HSE06-D3(BJ)//r²SCAN+rVV10 with a ωB97M-V cluster correction gives the etch step (*O)3SiF + H2O(g) → (*O)2SiF(OH) + *OH (H2O breaking the Si-O back bond) on amorphous SiO2 surface with 1.4 free OH/nm² (site: Si, initial bonds: F 1.58 Å, O 1.62 Å, O 1.64 Å, O 1.66 Å, bond broken: 1.66 Å, cell area: 1.45 nm²) (remark: r2SCAN+rVV10 missed its lab check on barriers; a higher saddle may lie on the way; one patch of a glass that a learned potential made; one site of one small amorphous model; the surface is metastable, as it has a lower form) an Ea (from the adsorbed state) of 0.77 eV, a transition state energy ETS referenced to the free reactants of 0.08 eV and a reverse activation barrier of 1.75 eV.

rev-vdW-DF2//r²SCAN+rVV10 gives the reaction CH3* + H* → CH4(g) (recombinative desorption) at two neighbouring rebonded atoms at a step's foot (Si-CH3 and Si-H) on otherwise clean Si(001)-(2×1) with rebonded SB step edges (surface supercell of 4.73 nm²) (remark: r2SCAN+rVV10 missed its lab check on barriers; a structure isn't fully relaxed; its electronic state is in doubt; the steps were kept buckled, though a level form with spins is lower in some methods) an activation barrier of 2.84 eV.

r²SCAN+rVV10 gives the reaction Et2S → C4H9S* + H* (by C-H scission; Et2S = diethyl sulfide) on clean Cu(111) (supercell area of 0.88 nm²) (remark: this method missed its lab check on barriers) an activation barrier relative to the adsorbed state of 1.38 eV and a ΔETS (vs. separated reactants) of 0.12 eV.

rev-vdW-DF2//r²SCAN+rVV10 predicts that the reaction H* + H* → H2(g) (recombinative desorption) at the two atoms of one dimer (Si-H and Ge-H) on H-covered Si0.5Ge0.5(001)-2×1, coherently strained to Si (−2.0% in-plane strain) (surface supercell of 2.36 nm²) (remark: r2SCAN+rVV10 missed its lab check on barriers; a higher saddle may lie on the way; one random arrangement of the alloy; other bonds change too; the surface rearranged as it relaxed) has an activation barrier of 1.98 eV and a barrier for the back reaction of the adsorbed products of 0.66 eV.

HSE06-D3(BJ)//r²SCAN+rVV10 predicts that the etch step (*N)SiF3 + HCl(g) → *NH + SiClF3(g) (HCl breaking the last Si-N back bond; once the site has reacted with 2 HF) on β-Si3N4(0001) with 6.0 OH and 6.0 NH per nm² (1.50 nm² cell) (remark: r2SCAN+rVV10 missed its lab check on barriers; the reference surface relaxed to a lower form; the surface is metastable, as it has a lower form) has an Ea (from the adsorbed state) of 1.09 eV, a transition state energy ETS referenced to the free reactants of 0.65 eV and a transition-state energy relative to the adsorbed products of 1.17 eV.

r²SCAN+rVV10 predicts that the reaction Ru(PhEt)(Et-chd·H)* + H2 → Ru(Et-chd·H)(H2)* + PhEt (with further changes of bonds) on Al2O3 (amorphous, 7.2 OH/nm²) with the adsorbate from O-H* + Ru(PhEt)(Et-chd) → O-Ru(PhEt)(Et-chd·H)* (supercell area of 1.11 nm²) (remark: not checked against measurements; a higher saddle may lie on the way; a lower path may exist; one patch of a glass that a learned potential made; the slab has a lower form) has an activation barrier relative to the adsorbed state of 0.27 eV and a ΔETS (vs. separated reactants) of 0.16 eV.

HSE06-D3(BJ)//r²SCAN+rVV10 gives the reaction PH3(g) → PH2* + H* (dissociative adsorption) at the two atoms of one dimer (bare Si and bare Si) on clean Si(001)-2×1 with one Ga atom just underneath the site (surface supercell of 2.36 nm²) (remark: r2SCAN+rVV10 missed its lab check on barriers; the adsorbed state is at another site) an Ea from the adsorbed state of 0.84 eV.

rev-vdW-DF2//r²SCAN+rVV10 predicts that the reaction C5H13O2Si* + H2O → C5H14O3Si + H* at a full inhibitor layer of trimethoxy(propyl)silane (bound by Si(nPr)(OMe)3 + H* → SiC5H13O2* + CH4O; 2.0 per nm²) on amorphous TiO2 film surface with an areal OH density of 4.1/nm² (supercell area of 1.46 nm²) (remark: r2SCAN+rVV10 missed its lab check on layers' densities and losses; one patch of a glass that a learned potential made; the reference surface relaxed to a lower form) has an activation barrier relative to the adsorbed state of 1.45 eV, a ΔETS (vs. separated reactants) of 0.70 eV, an adsorbed-product state energy with respect to the isolated reactants of 0.08 eV, a reaction energy from the separated reactants to the separated products of 1.03 eV and a desorption energy of the gaseous by-product of 0.95 eV.

optB88-vdW//r²SCAN+rVV10 gives the reaction Ge-H* + BuSH → Ge-SBu* + H2 (BuSH = butanethiol) on Ge(100)-2×1:H, with a single H on every dimer atom (supercell area of 1.28 nm²) (remark: r2SCAN+rVV10 missed its lab check on barriers) an activation barrier relative to the adsorbed state of 1.54 eV and a ΔETS (vs. separated reactants) of 1.04 eV.

optB88-vdW//r²SCAN+rVV10 gives the reaction butanal → C4H7O* + H* (by C-H scission) on clean Ru(0001) (supercell area of 1.01 nm²) (remark: r2SCAN+rVV10 missed its lab check on barriers) an activation barrier relative to the adsorbed state of 0.22 eV and a ΔETS (vs. separated reactants) of -1.06 eV.

r²SCAN+rVV10 predicts that the reaction SiMe3(NEt2) → C7H18NSi* + H* (by C-H scission; SiMe3(NEt2) = (diethylamino)trimethylsilane) on clean W(110) (supercell area of 1.13 nm²) (remark: this method missed its lab check on barriers) has an activation barrier relative to the adsorbed state of 0.38 eV and a ΔETS (vs. separated reactants) of -0.81 eV.

r²SCAN+rVV10 predicts that the reaction C6H6 → C6H5* + H* (by C-H scission) on bare Mo(110) (1.12 nm² cell) (remark: this method missed its lab check on barriers) has an activation barrier relative to the adsorbed state of 0.93 eV and a ΔETS (vs. separated reactants) of -1.87 eV.

optB88-vdW//r²SCAN+rVV10 predicts that the reaction SiH3(NSi2H6) → SiH3* + NSi2H6* on clean (100)-oriented TiN surface (supercell area of 1.16 nm²) (remark: r2SCAN+rVV10 missed its lab check on barriers; from a constrained structure, not a true saddle) has an activation barrier relative to the adsorbed state of 0.00 eV and a ΔETS (vs. separated reactants) of -1.60 eV.

rev-vdW-DF2//r²SCAN+rVV10 predicts that the reaction O-H* + Ta(NtBu)(NEt2)3 → O-Ta(NtBu)(NEt2)2* + HNEt2 (first ligand exchange) on OH-covered a-InGaZnO4 with 6.9 OH nm⁻² (surface supercell of 1.16 nm²) (remark: r2SCAN+rVV10 missed its lab check on barriers; crowded by its periodic images; one patch of a glass that a learned potential made) has an Ea from the adsorbed state of 0.22 eV, a relative energy of the transition state (zero = separated reactants) of -1.10 eV and a barrier for the back reaction of the adsorbed products of 0.27 eV.